Computed values

* Pt7Ni2 (P-31m), +2.4% equibiaxial strain in (11-20): DFT (r2SCAN) perpendicular strain ε⊥ along the (11-20) normal -2.156 %
* Mg2Pd2Sn (Immm), at the lattice parameters of Mg2Pd2Ga: DFT (r2SCAN) mean density of states in a window of roughly ±0.2 eV centred on EF 0.368 states/eV per atom
* HfV2Mn (Immm): hybrid DFT (HSE06) average volume per atom 14 Å³/atom
* Ba2AgO2Br (R-3m): hybrid DFT (HSE06) computed smallest direct gap 4.057 eV